First-principles data

Within MS-PBEl, Mo5Ta (space group #123) is found to have a calculated VBM–CBM gap of 0.00 eV. CaGe4O9 (space group C2) (+1% biaxial strain in the (010) plane) was studied in PBE0-1/3, where its calculated VBM–CBM gap equals 6.70 eV. AlBN2 (space group #31) (biaxially strained by -1.5% in the (001) plane, cell otherwise fixed) was studied in PBEsol, where its calculated VBM–CBM gap equals 4.04 eV. Within HSEsol, GaHg2AgTe4 (space group #121) ((001)-plane biaxial strain: -1.2%) is found to have a calculated VBM–CBM gap of 0.59 eV. InTl2LuCl6 (space group #146) was studied in HSE06, where its calculated VBM–CBM gap equals 4.45 eV. Within r2SCAN+rVV10, SrGe2P2 (space group #12) is found to have a calculated VBM–CBM gap of 0.00 eV. Within WC, Pd2CuSn (space group I4/mmm) (-3% biaxial strain in the (010) plane) is found to have a calculated VBM–CBM gap of 0.00 eV. Within PBEsol+SOC, FeGaLa2O6 (space group #148) (remark: not the ground state) is found to have a calculated VBM–CBM gap of 0.27 eV. Within WC, SnLi2GeSe4 (space group #8) is found to have a calculated VBM–CBM gap of 1.34 eV. MgYScHfO6 (space group R3) (-3.6% biaxial strain in the (0001) plane, other dimensions held) was studied in r2SCAN+rVV10, where its calculated VBM–CBM gap equals 5.20 eV. TiSi2-type titanium digermanide ((001)-plane biaxial strain: +1%) was studied in LDA (VWN), where its calculated VBM–CBM gap equals 0.00 eV. In the lab, unstrained TiGe2 (Fddd) shows a band gap of 0 eV (metallic, no gap). Within HSE06, GaAl2Zn6V3 (space group #12) ((001)-plane biaxial strain: -0.75%) is found to have a calculated VBM–CBM gap of 0.00 eV. Within HSE06, Ag4FrBr5 (space group #71) is found to have a calculated VBM–CBM gap of 1.90 eV. La3KCs2Te3Se3 (space group #1) was studied in HISS+SOC, where its calculated VBM–CBM gap equals 2.54 eV. Within HSE06, AgAuRb2Te2 (space group #12) (at the lattice parameters of Rb2AuAgSe2) is found to have a calculated VBM–CBM gap of 1.81 eV. Co2YSiAs (space group #107) was studied in PBEsol+DMFT, where its calculated VBM–CBM gap equals 0.00 eV. Within r2SCAN, GaHf2C (space group #166) is found to have a calculated VBM–CBM gap of 0.00 eV. TaAlPb2O6 (space group #225) (at a pressure of 1.5 GPa) was studied in PBEsol, where its calculated VBM–CBM gap equals 2.61 eV. HfCuBiS4 (space group #74) was studied in HSE06, where its calculated VBM–CBM gap equals 1.17 eV. Within rVV10, Cd4HgSTe4 (space group R3m) is found to have a calculated VBM–CBM gap of 0.00 eV. zinc-blende aluminium nitride was studied in HSE06, where its calculated VBM–CBM gap equals 4.58 eV. In the lab, it shows a band gap of 5.34 eV (zincblende). Within HSE06, Ga3AlZn2O8 (space group #166) is found to have a calculated VBM–CBM gap of 4.74 eV. Within HSE06+D3(BJ), Ta2W2S7Se (space group #156) is found to have a calculated VBM–CBM gap of 0.00 eV. Al3As2Sb (space group #119) ((110)-plane biaxial strain: +0.75%) was studied in DD-PBE0, where its calculated VBM–CBM gap equals 1.58 eV.